With DD-PBE0 on HSE06 geometries, we obtain for Zr on Al's site next to a vacancy of N in wurtzite AlN (P63mc) (charge 0, spin 1, about Cs symmetry, nucleus: N with 4 Al at 1.87 to 1.91 Å, 3.56 Å from the atom with the most spin, mean of 2 alike) an isotropic part of the nitrogen-14 hyperfine tensor of 8.98 MHz, a ¹⁴N dipolar HFCC A_dip (A∥ = A_iso + 2A_dip) of 1.39 MHz and an integrated spin magnetization in the atom's Voronoi volume of 0.060 electrons.